Computed values

* α-cristobalite SiO2(101) with 4.9 single silanols per nm², band of the Si-O stretch of OH bonded to Si (2 modes per cell) at the reacting site before the step O-Ru(C5H5)* + H2O → O-Ru(OH)* + CpH (earlier: RuCp2 binds at O-H and loses Cp as CpH), 1.6 nm² cell: DFT (PBEsol) (remark: not checked against measurements) IR band intensity per simulation cell (electric field along the surface normal) 96 km/mol